Calculated properties

| crystal | symmetry | case | method | volume [Å³/atom] |
|---|---|---|---|---|
| VTi4CN4 | Immm | +1.6% biaxial strain in the (001) plane | r²SCAN | 9.7 |